{"compound": "hydroxylated monoclinic HfO2(-111), with 2.3 terminal OH and 2.3 bridging OH per nm²", "system": "surface Hf atom (bonded to 6 O, and to I of the adsorbate; 1.6 Å below the adsorbate-free surface's top heavy atom; one of 3 alike) beside intact adsorbed HfI4, coverage 0.76 per nm²", "method": "r²SCAN ΔSCF on r²SCAN+rVV10 geometries", "remark": "its lab check passed, but had no case like this; its calibration, in a metal, may not carry over; at best metastable, as a reacted form is lower; a bond of the surface opens; less sure for a transition metal in a compound", "Hf 4f7/2 core-electron binding energy (CEBE) from the adsorbate-free substrate's vacuum level on a scale anchored to one measured line [eV]": 21.49}